Computed values

r2SCAN gives Zn₁₂Ni₅Y₂ in R3̄m an interband ε2 at 3 eV of 11 and an interband ε2 at 5 eV of 7.4. r2SCAN predicts that Zn₄Au₂Cu₅ in C2/m has an interband ε2 at 0.5 eV of 125, an interband ε2 at 0.75 eV of 47, an interband ε2 at 1 eV of 19, an interband ε2 at 1.25 eV of 10, an interband ε2 at 1.5 eV of 6.6 and an interband ε2 at 2 eV of 4.0. r2SCAN predicts that GaIn₅Mg₆ in Cmmm has an interband ε2 at 0.5 eV of 18, an interband ε2 at 0.75 eV of 7.6, an interband ε2 at 1 eV of 23, an interband ε2 at 1.25 eV of 30, an interband ε2 at 1.5 eV of 13 and an interband ε2 at 2 eV of 33. r2SCAN gives TlAgCa in P6̄m2 an interband ε2 at 3 eV of 4.2 and an interband ε2 at 5 eV of 4.5. r2SCAN gives CaAgAu4 in F-43m an interband ε2 at 3 eV of 6.3 and an interband ε2 at 5 eV of 3.6. r2SCAN predicts that PbHf₂C MAX phase has an interband ε2 at 0.5 eV of 33, an interband ε2 at 0.75 eV of 29, an interband ε2 at 1 eV of 27, an interband ε2 at 1.25 eV of 18, an interband ε2 at 1.5 eV of 15 and an interband ε2 at 2 eV of 15. r2SCAN predicts that Sc₆SbAs₃S₂ in C2/m has an interband ε2 at 0.5 eV of 6.4, an interband ε2 at 0.75 eV of 3.9, an interband ε2 at 1 eV of 4.5, an interband ε2 at 1.25 eV of 5.8, an interband ε2 at 1.5 eV of 6.7 and an interband ε2 at 2 eV of 7.8. r2SCAN predicts that NiY₂ in Pnma has an interband ε2 at 0.5 eV of 59, an interband ε2 at 0.75 eV of 33, an interband ε2 at 1 eV of 19, an interband ε2 at 1.25 eV of 17, an interband ε2 at 1.5 eV of 19 and an interband ε2 at 2 eV of 19. r²SCAN+U gives Tc₂FeKO₈ in C2/m an interband ε2 at 3 eV of 0.49 and an interband ε2 at 5 eV of 3.9. r2SCAN gives Fe₂TaSc in P4/mmm an interband ε2 at 3 eV of 24 and an interband ε2 at 5 eV of 13. r2SCAN gives GaZn₃Ba₄ in Pmm2 an interband ε2 at 0.5 eV of 39, an interband ε2 at 0.75 eV of 31, an interband ε2 at 1 eV of 20, an interband ε2 at 1.25 eV of 21, an interband ε2 at 1.5 eV of 22 and an interband ε2 at 2 eV of 15. r2SCAN gives SrPd3Sb in Imma an interband ε2 at 0.5 eV of 32, an interband ε2 at 0.75 eV of 21, an interband ε2 at 1 eV of 14, an interband ε2 at 1.25 eV of 20, an interband ε2 at 1.5 eV of 24 and an interband ε2 at 2 eV of 15. r2SCAN gives Pt₃RuTh₂Si₄ in P4̄m2 an interband ε2 at 0.5 eV of 39, an interband ε2 at 0.75 eV of 17, an interband ε2 at 1 eV of 13, an interband ε2 at 1.25 eV of 18, an interband ε2 at 1.5 eV of 18 and an interband ε2 at 2 eV of 21. r2SCAN gives Hf₅CaN₆ in C2/m an interband ε2 at 3 eV of 0.82 and an interband ε2 at 5 eV of 3.7. r2SCAN gives MgAu4Zn2Sn in R-3m an interband ε2 at 3 eV of 5.4 and an interband ε2 at 5 eV of 4.0. r2SCAN gives SnAl₂SrSi in P3m1 an interband ε2 at 0.5 eV of 6.0, an interband ε2 at 0.75 eV of 3.5, an interband ε2 at 1 eV of 3.7, an interband ε2 at 1.25 eV of 4.2, an interband ε2 at 1.5 eV of 4.7 and an interband ε2 at 2 eV of 13. r2SCAN predicts that Ru₅Nb₂Ge in Pbam has an interband ε2 at 3 eV of 38 and an interband ε2 at 5 eV of 13. r2SCAN gives Ga₃Ir₂RhZr₃ in P6̄2m an interband ε2 at 0.5 eV of 76, an interband ε2 at 0.75 eV of 38, an interband ε2 at 1 eV of 18, an interband ε2 at 1.25 eV of 13, an interband ε2 at 1.5 eV of 10 and an interband ε2 at 2 eV of 20. r2SCAN gives Zn₇Cu₂Pt₂ in Imm2 an interband ε2 at 0.5 eV of 94, an interband ε2 at 0.75 eV of 58, an interband ε2 at 1 eV of 36, an interband ε2 at 1.25 eV of 23, an interband ε2 at 1.5 eV of 16 and an interband ε2 at 2 eV of 13. r2SCAN gives In₃ZnPt₁₂ in P4/mmm an interband ε2 at 3 eV of 14 and an interband ε2 at 5 eV of 6.7. r2SCAN predicts that LaPdGaGe2 in I-4m2 has an interband ε2 at 3 eV of 15 and an interband ε2 at 5 eV of 10. r2SCAN predicts that Al₅SrBa₄Ge in P6̄m2 has an interband ε2 at 0.5 eV of 13, an interband ε2 at 0.75 eV of 17, an interband ε2 at 1 eV of 30, an interband ε2 at 1.25 eV of 27, an interband ε2 at 1.5 eV of 23 and an interband ε2 at 2 eV of 21. r2SCAN predicts that Zn₂Ni₉V in P4/mmm has an interband ε2 at 0.5 eV of 56, an interband ε2 at 0.75 eV of 67, an interband ε2 at 1 eV of 78, an interband ε2 at 1.25 eV of 74, an interband ε2 at 1.5 eV of 57 and an interband ε2 at 2 eV of 30. r2SCAN predicts that NbTa₂C₃ in Immm has an interband ε2 at 3 eV of 6.7 and an interband ε2 at 5 eV of 14. r2SCAN gives AgSc₃C in Pm3̄m an interband ε2 at 0.5 eV of 27, an interband ε2 at 0.75 eV of 13, an interband ε2 at 1 eV of 11, an interband ε2 at 1.25 eV of 9.4, an interband ε2 at 1.5 eV of 11 and an interband ε2 at 2 eV of 13. r2SCAN gives ScNi2Ga2 in I4/mmm an interband ε2 at 3 eV of 13 and an interband ε2 at 5 eV of 6.8. r2SCAN predicts that Ag2Zn2Sn in P4/mbm has an interband ε2 at 3 eV of 7.0 and an interband ε2 at 5 eV of 2.5. r2SCAN predicts that Al₄Au₄Sr₃ in I4̄3m has an interband ε2 at 0.5 eV of 62, an interband ε2 at 0.75 eV of 36, an interband ε2 at 1 eV of 39, an interband ε2 at 1.25 eV of 32, an interband ε2 at 1.5 eV of 22 and an interband ε2 at 2 eV of 17. r2SCAN predicts that Cu₂GeSeS₂ in Imm2 has an interband ε2 at 0.5 eV of 3.9, an interband ε2 at 0.75 eV of 3.9, an interband ε2 at 1 eV of 5.0, an interband ε2 at 1.25 eV of 5.1, an interband ε2 at 1.5 eV of 5.2 and an interband ε2 at 2 eV of 6.4. r2SCAN predicts that Ga₂TiSc in P4/mmm has an interband ε2 at 0.5 eV of 25, an interband ε2 at 0.75 eV of 22, an interband ε2 at 1 eV of 25, an interband ε2 at 1.25 eV of 25, an interband ε2 at 1.5 eV of 25 and an interband ε2 at 2 eV of 15. r2SCAN predicts that Mg₃NaK₄F₁₂ in Im3̄m has an interband ε2 at 3 eV of 0.00 and an interband ε2 at 5 eV of 0.00. r2SCAN predicts that Gd2Pt in Pnma has an interband ε2 at 3 eV of 8.0 and an interband ε2 at 5 eV of 9.3.